HSE06 on r2SCAN geometries gives a Zn atom (bonded to 4 O; to 5 O without the defect; 2.49 Å from the defect) at an O vacancy (charge 0; the missing O was bonded to 1 In, 1 Ga and 2 Zn; nearest metals Ga at 1.5 Å, Zn at 1.5 Å, In at 2.2 Å, Zn at 2.5 Å and Zn at 3.6 Å) in amorphous InGaZnO4 quenched at 3 K/ps (remark: such values missed their lab check; a learned potential made the glass) a ⁶⁷Zn quadrupole coupling constant (C_Q) of 19.1 MHz.
PBEsol gives PbMgLi2 (space group Fm-3m) (r2SCAN structure) a Fermi velocity averaged over the Fermi surface of 9.21 ×10⁵ m/s.
LDA predicts that the anatase modification of TiO2 ((100) film at +2% biaxial strain, space group Imma, the ideal anatase cell's axes, single domain at 0 K and fixed strain) (remark: the same calculation in r2SCAN+rVV10 missed its lab check) has a Tr(ε_static)/3 of 51.0, a zero-frequency dielectric constant for E ⊥ film plane of 44.4, a total (electronic + ionic) dielectric constant along a of 44.4, a static relative permittivity along the b axis of 80.4 and a static dielectric tensor component εcc of 28.1.
optB88-vdW//r2SCAN+rVV10 gives the reaction aniline → NHPh* + H* (by N-H scission) on amorphous HfO2 with 6.7 F per nm² (1.19 nm² cell) (remark: not checked against measurements; one patch of a glass that a learned potential made; the slab has a lower form) an adsorbed-product state energy with respect to the isolated reactants of -0.36 eV.
r2SCAN predicts that a substitutional aluminum impurity at the niobium site in Nb2N (space group P-31m) has a net Bader charge of aluminum of 1.22 e, a magnetic moment on the Al atom of 0.0 μB, a relaxation volume of -2.3 Å3 and a nearest Al–N separation of 2.17 Å.
HSE06 gives a substitutional barium impurity at the aluminum site in wurtzite AlN (remark: a charge may not be stable; a further charge may be stable; not checked against measurements) a most positive stable charge of 2 e.
scalar-relativistic LDA predicts that an isolated system of one neutral iron atom and one neutral rhodium atom (lowest electronic state found, relative to the separate atoms) (remark: not checked against measurements) has a potential energy of interaction with the atoms 0.6 Å apart of 997.5 eV, a potential energy of interaction with the atoms 0.7 Å apart of 536.8 eV, a potential energy of interaction with the atoms 0.8 Å apart of 301.6 eV, a potential energy of interaction with the atoms 0.9 Å apart of 175.2 eV, a potential energy of interaction with the atoms 1 Å apart of 102.8 eV and a potential energy of interaction with the atoms 1.1 Å apart of 59.36 eV.
optB88-vdW//rev-vdW-DF2 predicts that the reaction Ru(Me-amd)2(CO)2* + H* → Ru(Me-amd)(CO)2* + HMe-amd* on Ru(0001) (HMe-amd: N,N'-dimethylacetamidine, Me-amd: N,N'-dimethylacetamidinate) (remark: this method puts whole depositions too far uphill) has a reaction energy relative to isolated adsorbed species, without coadsorbate interactions of -1.34 eV.
HSE06 gives a substitutional sodium impurity at the gallium site in monoclinic Ga2O3 (in its lowest form at each charge) (remark: the supercell may bias an open shell's anisotropy; not checked against measurements) an ε(-1/-2) − E_VBM at ΔV/V = -1.5% (hydrostatic) of 1.425 eV, an ε(-1/-2) − E_VBM at ΔV/V = +1.5% (hydrostatic) of 1.422 eV, a thermodynamic transition level ε(-1/-2) relative to the valence band maximum under +2% biaxial strain in the (001) plane of 1.324 eV and a Fermi level above EV at which the stable charge state changes between -1 and -2, at +1% strain under uniaxial stress along [100] of 1.427 eV.
ωB97M-V//ωB97X-D3(BJ) predicts that the gas-phase ion-pair formation e⁻ + ZrCp(NH2)2 → ZrCp(NH2)⁺ + NH2⁻ + e⁻ (remark: not checked against measurements) has a thermodynamic energy threshold E_thr at 0 K of 9.34 eV.
ωB97M-V/C-PCM//B3LYP-D4 gives the InCl2(H2O)-SbH2 + H2O2 reaction in water (In–Sb bond oxidation, cluster model of InSb) (3 further explicit waters, etchant at 1 mol/L, multistep oxidation) (remark: this method missed its lab check; includes the metal's uptake of water; the metal may hold too few waters) a reactant-complex free energy at 25 °C, referenced to the free reactants of 15.4 kJ mol⁻¹, a Gibbs energy of the first intermediate relative to the separated reactants (with the bond whole and no new group other than water on the metal after the oxidant has split, 25 °C) of -180.5 kJ/mol, a ΔG‡ of TS2 (2 H transfers) measured from the separated reactants at 25 °C of -176.5 kJ mol⁻¹, a Gibbs energy of the second intermediate relative to the separated reactants (with the bond whole and no new group other than water on the metal after the oxidant has split, 25 °C) of -234.7 kJ/mol and a ΔG of the product complex vs. separated reactants (25 °C) of -281.4 kJ mol⁻¹.
r2SCAN+rVV10 on rev-vdW-DF2 geometries gives an ordered monolayer of the phosphonic acid C8H19O3P (R-PO(OH)2 → RPO3H* + ½ H2, R = octyl) on bare Ir(111) (5.24 molecules per nm², 1 per cell) (remark: this kind of calculation missed its lab check; such changes were mostly too negative) a coating-induced work function change of -2.72 eV.